First-principles data

C4H4CdCl2N6 (C2/c) by r2SCAN+rVV10 -> hole density of states mass 4.3 m_e, effective density of valence states at 300 K 2.3e+20 per cm³, distance to the next valence band 0.00 eV
C5H3CoN8NaO2 (C2/c) by r2SCAN+rVV10 -> hole density of states mass 8.1 m_e, effective density of valence states at 300 K 5.8e+20 per cm³, distance to the next valence band of its spin 0.17 eV